First-principles data

Cd2Hg4Se5S in Cm, monoclinic was studied in HSEsol (remark: doubtful: it includes the strain energy of another functional's geometry), where its excess enthalpy over a mechanical mixture of Cmc21 CdHg2S3 and Cmc21 CdHg2Se3 equals -0.398 meV/atom. Within r²SCAN, CoAl4 in I4/mmm (+3.38% shear strain between [110] and [001]) is found to have a DOS within ~0.2 eV of EF of 0.387 states/eV per atom, a directionally averaged bare plasma frequency of 6.434 eV, an orientation-averaged ρλ product of 9.928 10⁻¹⁶ Ω m², an energy difference ΔE with respect to the unstrained lattice of 3.155 meV/atom and a shear stress of 2.092 GPa. Within GGA-PBEsol, CsKLi2Te2 in P4mm, tetragonal is found to have a static εr of 9.1. Within LAK, Ta5TiN6 in Imm2, orthorhombic is found to have a mean atomic volume of 11.5 Å^3/atom.